Computed values

Ga3B5N7As (space group R3m, No. 160), Be-for-B substitution (Be_B) (site 3 of 5), with 20% beryllium | MS0 | density of states within about 0.4 eV of the Fermi level 0.145 states/eV per atom
indium gallium aluminum arsenide InGaAlAs3 (space group P3m1, No. 156) | HSE06 | lattice constant a 4.114 Å | lattice constant c 10.10 Å | density 4.896 g/cm³ | mean distance to the nearest neighbour 2.482 Å | shortest distance between two atoms 2.449 Å
Sb4Te3 (space group R-3m) | BEEF-vdW | volume 34.4 Å³/atom
intermetallic Ni13Cu3 (space group Amm2, No. 38), Li-for-Ni substitution (Li_Ni) (site 2 of 7), 1 in every 26 substituted | r²SCAN | density of states within about 0.4 eV of the Fermi level 1.054 states/eV per atom | spin polarisation near the Fermi level -70.63 % | net spin moment of the cell 16.12 μB | largest spin moment on one atom 0.765 μB